Simulation summary

α-cristobalite SiO<sub>2</sub>(101) with 4.9 Q³ silanols/nm², O atom (in C9H17HfN2O3; bonded to 2 O) of the adsorbed product of the step O-Hf(C5H5)(NMe2)2* + O3 → O-Hf(C5H5)(NMe2)(NMeCH2-OOOH)* (earlier: HfCp(NMe2)3 binds at O-H and loses NMe2 as HNMe2), coverage = 0.61/nm2 by r²SCAN+rVV10 (remark: the product may have lower forms) → shortest bond length O-O 1.43 Å, longest bond length O-O 1.44 Å, height above the adsorbate-free surface's top heavy atom 1.1 Å